formula; space group; method; remark; result
Br4I4Te3; #12; optB86b-vdW; -; theoretical electronic band gap 0.41 eV
HgO4W; #13; the Wannier-Mott model (on r2SCAN's masses and permittivity); -; "Wannier exciton Bohr radius aX 4.0 Å; exciton binding energy in the hydrogenic Wannier model 0.325 eV"
DyHgSn; P63/mmc; DFT-r2SCAN; 4f moments left out; magnetic moment 0.00 Bohr magnetons per atom
(NO2)AgF4; I4/m; r2SCAN+rVV10; -; theoretical electronic band gap 2.53 eV
ClF2Li3; #139; DFT-r2SCAN; -; "⁷Li nuclear quadrupole resonance frequency 0.076 MHz; lithium-7 quadrupolar coupling 0.151 MHz"
Ir2Si2Sr; #139; r2SCAN+rVV10; -; ΔEf -0.95 eV atom⁻¹
Cl2CsI; #166; DFT-r2SCAN; -; electronic dielectric permittivity εel (r2SCAN meta-GGA) 3.36
HfIr6Ti; #123; DFT-PBEsol; -; electron-phonon resistivity at 300 K 12.5 uOhm cm